Calculated properties

| Compound | System | Theory | Remark | Segregation energy from a substitutional site in bulk NiSi2 (negative if bound) (most stable site) [eV] |
|---|---|---|---|---|
| S substituted on the Ni sublattice at the Si-terminated NiSi₂(111) ‖ Si-terminated 3C-SiC(111) coincidence interface | one solute atom per 1.13 nm², with SiC strained 2.9% and 2.9% to fit a 9:13 surface-cell match at 13.9° rotation | GGA-PBEsol | not checked against measurements; an idealized interface, with no sites tried inside the SiC; the solute relaxes over 1 Å off that site | -1.71 |
| Cu substituting for Ni at the Σ5 (310)[001] symmetric tilt grain boundary in fluorite NiSi₂ | areal solute density 1/0.92 nm⁻² | RPBE | not checked against measurements | -1.20 |